Computed values

When trigonal Cu3 Ti2 V1 (P3m1) is calculated with PET-MAD-S 1.6 (machine-learned potential), the mean atomic volume is 13.6 Å3/atom.

We ran PBEsol on orthorhombic Ge1 O8 Si3 (Pmmm) (P = 10 GPa) and found that its mean atomic volume is 8.0 Å3/atom.

When Ba2SrTi3O9 (P4mm) (+2.4% biaxial strain in the (001) plane) is calculated with rigid-ion Morse (force field) (remark: doubtful), the E(ε) − E(0) is 9.370 meV atom⁻¹ and the mean in-plane stress (negative in compression) is 4.804 GPa.

When an isolated sheet of As1 P1 Si2 (both in-plane lattice constants changed by +1%) is calculated with HSE06@PBE (remark: doubtful), the ionization potential (IP) is 6.03 eV.

We ran PBE on HfWTi2O8 (P-4m2) (+3% biaxial strain in the (110) plane, other dimensions held) and found that its maximum atom-resolved spin moment is 0.505 μB, its E(ε) − E(0) is 19.51 meV atom⁻¹ and its mean in-plane stress (negative in compression) is 8.584 GPa.

When orthorhombic Ge1 Mo1 Si3 Zr1 (Amm2) is calculated with vdW-DF, the mean atomic volume is 16.3 Å3/atom.

We ran PBE on rhombohedral Ga2 O6 Zn3 (R3m) (-1% (0001) biaxial strain) and found that its strain along the (0001) plane normal is 0.751 %.

We ran GFN1-xTB (tight binding) on monoclinic Al1 In1 P2 (Cm) and found that its mean atomic volume is 23.8 Å3/atom.